* Al2In2NP3 in Pmm2, Vac_Al^{×}, calculated in a cell of 32 atoms: r2SCAN+rVV10 (remark: doubtful: the moment doesn't fit the electron count, so bands are partly filled on this k-mesh) calculated maximum bandgap in the neighbourhood of the Fermi energy 0.253 eV, calculated highest occupied to lowest unoccupied eigenvalue gap 0.000 eV